Al3VO6 [R3], element: V by r2SCAN, initial state alone -> average vanadium 2p3/2 XPS binding energy (initial-state estimate) 512.17 eV, largest initial-state V 2p3/2 core-level shift between any two sites 0.00 eV